Simulation summary

r²SCAN-D4/SMD//B3LYP-D4 with no outer waters gives the formation of the neutral complex [Ce(C3H2O4)2(H2O)4] from [Ce(C3H3O4)(OH)(H2O)6]²⁺ and C3H2O4²⁻ with release of 3 H2O in aqueous solution (ligand, in any protonation state: malonate) (remark: the same calculation in ωB97M-V/SMD missed its lab check; the method's mean absolute error on like measurements is 10.1 log units) a binding constant expressed as log10 K at 25 °C of 22.2.

LC-ωPBE-D3(BJ)/SMD//B3LYP-D4 with no outer waters gives the reaction [Zn(H2O)6]²⁺ + C6H12NO4⁻ ⇌ [Zn(C6H12NO4)(H2O)2]⁺ + 4 H2O in aqueous solution (ligand, in any protonation state: bicinate) (remark: the same calculation in ωB97M-V/SMD missed its lab check; the method's mean absolute error on like measurements is 10.4 log units) a binding constant expressed as log10 K at 25 °C of 19.8.

ωB97M-V/C-PCM//B3LYP-D4 with no outer waters predicts that the aqueous equilibrium [Mn(C2H3O2)(H2O)4]⁺ + C2H3O2⁻ ⇌ [Mn(C2H3O2)2(H2O)3] + H2O (ligand, in any protonation state: acetate) (remark: the same calculation in ωB97M-V/SMD missed its lab check) has a binding constant expressed as log10 K at 25 °C of 9.8.

LC-ωPBE-D3(BJ)/SMD//B3LYP-D4 with no outer waters gives the aqueous complexation reaction [Rh(H2O)6]³⁺ + C5H7O2⁻ = [Rh(C5H7O2)(H2O)4]²⁺ + 2 H2O (ligand, in any protonation state: acetylacetonate) (remark: the same calculation in ωB97M-V/SMD missed its lab check; the method's mean absolute error on like measurements is 10.4 log units) a binding constant expressed as log10 K at 25 °C of 30.2.

r²SCAN-D4/SMD//B3LYP-D4 with no outer waters gives aqueous complex formation ([Cr(NO3)(H2O)5]^2+ + NO3^- = [Cr(NO3)2(H2O)4]^+ + H2O) (ligand, in any protonation state: nitrate) (remark: the same calculation in ωB97M-V/SMD missed its lab check; the method's mean absolute error on like measurements is 10.1 log units) a binding constant expressed as log10 K at 25 °C of 4.9.

ωB97M-V/SMD//B3LYP-D4 with 12 explicit outer waters gives the formation of [Au(C2H7NO)2(H2O)]³⁺ from [Au(C2H7NO)(H2O)3]³⁺ and C2H7NO in aqueous solution with release of 2 H2O (ligand, in any protonation state: ethanolamine) (remark: this method missed its lab check; the method's mean absolute error on like measurements is 2.5 log units) a binding constant expressed as log10 K at 25 °C of 11.4 and a standard molar Gibbs energy of reaction at 25 °C of -65.2 kJ/mol.

ωB97M-V/SMD//B3LYP-D4 with no outer waters predicts that the aqueous-phase displacement of H2O from the [FeBr(H2O)5]²⁺ ion by Br⁻ to form [FeBr2(H2O)4]⁺ (remark: this method missed its lab check; the method's mean absolute error on like measurements is 9.3 log units) has a binding constant expressed as log10 K at 25 °C of 9.1 and a standard molar Gibbs energy of reaction at 25 °C of -51.7 kJ/mol.

r²SCAN-D4/SMD//B3LYP-D4 with no outer waters predicts that [Cu(H2O)6]²⁺ + C6H15NO3 = [Cu(C6H15NO3)(H2O)]²⁺ + 5 H2O (aqueous) (ligand, in any protonation state: triethanolamine) (remark: the same calculation in ωB97M-V/SMD missed its lab check; the method's mean absolute error on like measurements is 10.1 log units; a structure keeps a stray imaginary mode) has a binding constant expressed as log10 K at 25 °C of 15.0.